DFT results

Q: What does DD-r2SCANH give for a neutral Pd vacancy in K2PdF3Cl in Amm2 (28-atom cell) (remark: doubtful)?
A: The theoretical widest gap near the Fermi level is 2.846 eV.

Q: What does HSE12s give for Mn substituting for Sc (site 2 of 3) in Sc3InN4 in Pmmn (1 in 12)?
A: The theoretical widest gap near the Fermi level is 1.353 eV, the theoretical gap between filled and empty levels is 1.353 eV, the net spin moment of the cell is 4 μB and the largest spin moment on one atom is 3.865 μB.

Q: What does DFT (r2SCAN) give for the neutral Se vacancy (site 4 of 7) in W3MoSSe7 in Pm (supercell of 24 atoms)?
A: The theoretical widest gap near the Fermi level is 0.390 eV and the theoretical gap between filled and empty levels is 0.390 eV.

Q: What does hybrid DFT (HSE06) give for a neutral As vacancy in InAl3P3As in Cm (48-atom cell)?
A: The theoretical widest gap near the Fermi level is 0.877 eV, the theoretical gap between filled and empty levels is 0.673 eV, the net spin moment of the cell is 1 μB and the largest spin moment on one atom is 0.087 μB.

Q: What does DFT (LDA) give for Rb3VCO8 in Cm?
A: The theoretical widest gap near the Fermi level is 2.293 eV and the theoretical gap between filled and empty levels is 2.293 eV.

Task: estimate the optB88-vdW result for Na2LiTlCl6 in R3.
Answer: theoretical widest gap near the Fermi level 3.623 eV and theoretical gap between filled and empty levels 2.552 eV

Task: estimate the hybrid DFT (HSE06) result for KCuC2 in P4_2/mmc.
Answer: theoretical widest gap near the Fermi level 3.131 eV and theoretical gap between filled and empty levels 3.131 eV

Task: estimate the HSEsol result for the neutral Te vacancy (site 4 of 8) in WMo2VTe8 in P3m1 (supercell of 36 atoms).
Answer: theoretical widest gap near the Fermi level 0.339 eV, theoretical gap between filled and empty levels 0.339 eV, net spin moment of the cell 5 μB and largest spin moment on one atom 1.466 μB